First-principles data

LaNi2Ga5 (space group Immm)
functional: DFT-r2SCAN
density: 7.469 g/cm³
mean distance to the nearest neighbour: 2.446 Å
lattice constant a: 4.022 Å
lattice constant b: 6.895 Å
lattice constant c: 9.698 Å
mean distance from Ni to its 7 nearest neighbours: 2.440 Å

CsRb3Sb2F10 (space group Amm2)
functional: DFT (LDA)
remark: doubtful
hole mass (harmonic mean over directions): 7.434 m_e

ScYN2 (space group P2/m)
functional: DFT-r2SCAN
hole mass (harmonic mean over directions): 0.389 m_e
shear modulus (Hill average): 139.7 GPa
Young's modulus (Hill average): 334.8 GPa
Poisson's ratio (Hill average): 0.198
longitudinal speed of sound in a polycrystal: 8.504 km/s

V2Ga (space group I4/mmm)
functional: DFT-r2SCAN
elastic constant C13: 112.4 GPa
elastic constant C33: 266.5 GPa
elastic constant C44: 116.8 GPa
Poisson's ratio (Hill average): 0.272
longitudinal speed of sound in a polycrystal: 6.519 km/s
transverse speed of sound in a polycrystal: 3.648 km/s

AlB2-type CaSi2 (space group P6/mmm), at p = 2.5 GPa
functional: mBEEF
density of states within about 0.2 eV of the Fermi level: 0.439 states/eV per atom
mean Fermi velocity: 7.182 10⁵ m/s

GaAl6BN8 (space group P-4m2)
functional: TM
formation energy: -1.2 eV/atom

Li2MgTiSe4 (space group I-4)
functional: DFT (LDA)
volume: 24 Å³/atom

Hg8SeTe7 (space group P-42m)
functional: Stillinger-Weber (force field)
elastic constant C44: 18.03 GPa
Poisson's ratio (Hill average): 0.346
longitudinal speed of sound in a polycrystal: 2.789 km/s
transverse speed of sound in a polycrystal: 1.351 km/s
elastic Debye temperature: 141.0 K

CdPbF6 (space group R-3), (0001)-plane biaxial strain: +3%
functional: OFR2
energy relative to the unstrained cell: 1.120 meV/atom
mean in-plane stress, positive in tension: 0.520 GPa

InB4P5 (space group R3m)
functional: rev-vdW-DF2
density of states within about 0.2 eV of the Fermi level: 0.196 states/eV per atom

K2HgSnSe4 (space group I-42m), (001)-plane biaxial strain: -3%
functional: PBEsol+D3(BJ)
theoretical smallest direct gap: 1.483 eV

BaScAu2Ga2 (space group P-3m1)
functional: BEEF-vdW
volume: 24 Å³/atom